Calculated properties

| crystal | symmetry | system | method | remark | density of states within about 0.2 eV of the Fermi level [states/eV per atom] |
|---|---|---|---|---|---|
| Hg5STe4 | R3m | on the lattice of Cd5STe4 | PBEsol | doubtful | 0.053 |